DFT results

According to DFT-PBEsol, PtAl3 [Pnma] has a V/N of 16.2 Å³ per atom.
According to optB88-vdW, Pd3Se4 [R-3m] has an electronic density of states near the Fermi level (within about 0.4 eV) of 0.401 states/eV per atom.
At the DFT (r2SCAN) level, a sodium atom occupying a calcium lattice site (NaCa) (9-fold site) in Ca5Cu2Cd [Fmmm] (substitution level 1/20) shows a lattice parameter a of 11.11 Å, a b-axis lattice constant of 11.18 Å, a unit cell dimension c of 14.71 Å, an average distance from the dopant site to its 9 nearest neighbors of 3.400 Å and a volumetric strain based on volume per atom of -0.426 %.
At the hybrid DFT (HSE06) level, BaRu2Ge2 [Fddd] shows an electronic density of states near the Fermi level (within about 0.2 eV) of 0.177 states/eV per atom.
At the DFT (r2SCAN) level, a neutral Y vacancy (12-fold site) in Y5AgCu2 [I4/mcm] (32-atom cell) shows an avg. 1NN radial relaxation around the defect (+ outward, − inward) of -0.063 Å and a max. displacement of host atoms of 0.462 Å.
According to DFT (r2SCAN), a neutral La vacancy (next to 6 Pt and 12 Zn) in La2Pt5Zn5 [Pmmm] (24-atom cell, from the pure elements) has a formation enthalpy of 4.20 eV.
According to BEEF-vdW, Ga3Al2BAs6 [C2] (remark: doubtful: it includes the strain energy of another functional's geometry) has an E_form of -0.25 eV/atom.
According to r2SCAN+rVV10, a (010) slab of CoNiSi2 [Pmc2_1] (5.8-Å-thick slab) has a theoretical band gap E_g of 0.00 eV.